## Cd3Pt4Zn (I4/mmm)
DFT (LDA) results
remark: doubtful: it includes the strain energy of another functional's geometry
E_f: -0.3 eV per atom

## trigonal ZrHfSe₃Te (P3m1, No. 156), [1-100] axis strained uniaxially by -2.25%
r2SCAN+D3(BJ) results
unit-cell parameter a: 3.752 Å
cell parameter along the c axis: 12.79 Å
crystal density: 6.664 g/cm³
⟨dNN⟩: 2.695 Å
minimum first-shell distance around Se: 2.656 Å
distance from selenium to the furthest atom in its first coordination sphere: 2.682 Å

## triclinic Au₂BaSiTe₃Se (P1, No. 1), ε = +1.6% along [100], all other strain components zero
DFT-HSE06 results
⟨dNN⟩: 2.579 Å
minimum first-shell distance around Te: 2.529 Å
distance from tellurium to the furthest atom in its first coordination sphere: 2.609 Å

## tetragonal SnCSi₆ (P-42m, No. 111)
GFN1-xTB (tight binding) results
remark: without LO-TO splitting
maximum zone-center phonon frequency (no LO-TO splitting): 474 cm-1

## tetragonal GaAgPtPd (I4/mmm, No. 139), +2% biaxial strain parallel to (001)
r2SCAN+D3(BJ)+SOC results
volume: 15 A^3/atom

## hexagonal CuAgBa (P-6m2, No. 187)
vdW-DF2 results
E_f: -0.4 eV per atom

## rhombohedral AlGa₂InO₆ (R-3, No. 148), P = 2.5 GPa
PET-OMat-S+D3(BJ) (machine-learned potential) results
Tr(κL)/3 at 300 K: 7.046 W/(m K)
phonon thermal conductivity κph in the plane normal to c at 300 K: 6.872 W/(m K)
lattice thermal conductivity κL along c at 300 K: 7.393 W/(m K)
average lattice thermal conductivity of the isotopically pure crystal at 300 K: 7.064 W/(m K)

## tetragonal Cu₂MgSiS₄ (I-42m, No. 121), +2.25% biaxial strain parallel to (001)
DFT-r2SCAN results
min. optical phonon freq. at Γ (imag. as negative): 86.18 cm-1
mean high-frequency relative permittivity: 6.057
long-wavelength refractive index n∞ averaged over polarisation directions: 2.461
extraordinary minus ordinary refractive index: 0.042

## K2NiF4-type barium orthostannate, [001] axis strained uniaxially by -1%
TPSS results
theoretical direct gap Eg,dir: 3.460 eV

## tetragonal Pt₂FeNb (P4/mmm, No. 123)
PET-OMat-S (machine-learned potential) results
E_f: -0.5 eV per atom

## SnGe4C7 (P3m1)
HISS results
theoretical electronic band gap: 0.0 eV

## monoclinic TlRbSb₂S₄ (C2, No. 5)
DFT-PBEsol results
remark: doubtful
mean high-frequency relative permittivity: 7.532
long-wavelength refractive index n∞ averaged over polarisation directions: 2.744

## tetragonal Pd₄ZrMg₃ (P4/mmm, No. 123)
DFT-r2SCAN results
theoretical electronic band gap: 0.0 eV

## tetragonal Pd₂WTa (P4mm, No. 99)
vdW-DF3-opt1 results
DOS within ~0.2 eV of EF: 1.113 states/eV per atom
average electron speed at the Fermi level: 2.695 10⁵ m/s

## AlGaAsSb (Cc)
DFT-PBEsol results
theoretical electronic band gap: 0.9 eV

## tetragonal beryllium selenide (BeSe) (P4₂/mnm, No. 136)
PET-MAD-S 1.6 (machine-learned potential) results
volume: 18 A^3/atom

## monoclinic GaYN₂ (P2/m, No. 10)
DFT-HSE06 results
E_f: -0.8 eV per atom

## tetragonal HgZnNi₂Pt₈ (I4/mmm, No. 139)
DFT-HSE06 results
DOS within ~0.4 eV of EF: 0.401 states/eV per atom
spin polarization near EF: -13.66 %
largest atomic spin magnetic moment: 1.359 Bohr magnetons

## monoclinic PbSnSr₂Si (Pm, No. 6), +2.4% biaxial strain parallel to (010)
DFT-PBEsol results
min. optical phonon freq. at Γ (imag. as negative): 50.20 cm-1

## spinel V₂MgO₄, ε_biax = +3% in the (001) plane, all other strains zero
r2SCAN+D3(BJ)-ATM results
remark: not the ground state
net magnetic moment μ: 0.6 μB/atom

## orthorhombic VTiNbSi₆ (Fmm2, No. 42)
DFT-PBEsol results
remark: without LO-TO splitting
maximum zone-center phonon frequency (no LO-TO splitting): 364 cm-1

## monoclinic AlGa₂As₂P (Cm, No. 8)
DFT-r2SCAN results
mean P–neighbor distance (4 nearest neighbors): 2.379 Å
mean As–neighbor distance (4 nearest neighbors): 2.448 Å

## monoclinic GaAlIn₂P₃As (Cm, No. 8), +0.5% biaxial strain parallel to (010)
MACE-MPA-0+D3(BJ) (machine-learned potential) results
volume: 24 A^3/atom

## monoclinic Hg₂Pb₄Se₂TeS₃ (C2, No. 5), lattice fixed to that of Cd₄Hg₂Se₂TeS₃
DFT-PBEsol results
min. optical phonon freq. at Γ (imag. as negative): -28.20 cm-1

## cubic PdRb₂H₆ (Fm-3m, No. 225)
DFT-PBEsol results
electron band mass: 0.71 m_e

## La2Co2AlSi (P4mm)
DFT-HSE06 results
min. optical phonon freq. at Γ (imag. as negative): 97.96 cm-1

## rhombohedral Zn₄CdO₅ (R3m, No. 160), ε_biax = +3% in the (0001) plane, all other strains zero
DFT-HSE06 results
theoretical direct gap Eg,dir: 1.754 eV
ΔE vs. the undeformed cell: 19.77 meV per atom
average in-plane normal stress (+ tensile, − compressive): 7.793 GPa

## tetragonal TaTiO₄ (I4₁md, No. 109)
DFT-HSE06 results
volume: 11 A^3/atom

## TaCu (P4/nmm)
DFT-HSE06 results
remark: doubtful: the cell is unstable against strain in DFT
C11: 55.62 GPa
C12: 309.6 GPa
C13: 148.7 GPa
C33: 266.9 GPa
C44: 69.67 GPa

## monoclinic Pb₄SSe₂Te (C2/m, No. 12)
DFT-r2SCAN results
remark: without LO-TO splitting
maximum zone-center phonon frequency (no LO-TO splitting): 172 cm-1

## rhombohedral TiSiC₂ (R3m, No. 160)
DFT-r2SCAN results
remark: without LO-TO splitting
maximum zone-center phonon frequency (no LO-TO splitting): 768 cm-1

## monoclinic Hg₂CdMg₃Te₆ (C2/m, No. 12)
DFT-PBEsol results
volume: 35 A^3/atom